When the (010) surface of Ni2GeSi (P21/m) (3.4 Å film) is calculated with PET-OMat-S (machine-learned potential), the surface formation energy is 1.29 J/m2.